Calculations on LuFe4B (P6/mmm) with r2SCAN yield a (ρλ)_max (worst transport axis) of 23.3 ×10⁻¹⁶ Ω m² and a current spin polarisation P of 59 %.